First-principles data

tetragonal BaSr3Zn2 (#99) by DFT-r2SCAN → states at the Fermi level 0.57 per eV per atom
tetragonal Ag2GaBSe4 (#82) by DFT-r2SCAN → rms displacement at 298 K (Ag, c) 0.172 Å, rms displacement at 298 K (Ag, perpendicular to c) 0.172 Å, rms displacement at 298 K (Ga, c) 0.106 Å, rms displacement at 298 K (Ga, perpendicular to c) 0.108 Å, rms displacement at 298 K (B, c) 0.103 Å, rms displacement at 298 K (B, perpendicular to c) 0.101 Å